Calculated properties

Formula	Symmetry	System	Theory	Remark	Result
BaAlGaSe₄	Ama2	-	PBEsol	-	E_f -1.18 eV/atom
CoSeBr	C2/m	-	mBEEF	doubtful: it includes the strain energy of another functional's geometry	E_f -0.50 eV/atom
Mo₄SSe₃Te₄	P1	neutral vacant tellurium site (Va_Te) (site 2 of 4), cell size N_atoms = 24	vdW-DF3-opt1	-	calculated max. energy gap near EF 0.202 eV; calculated ε(lowest unoccupied) − ε(highest occupied) 0.202 eV
PtAu₃	Pmm2	neutral carbon interstitial defect (Cᵢ), cell size N_atoms = 32	LDA	-	near-Fermi-level density of states (DOS, window half-width ≈ 0.4 eV) 0.416 states/eV per atom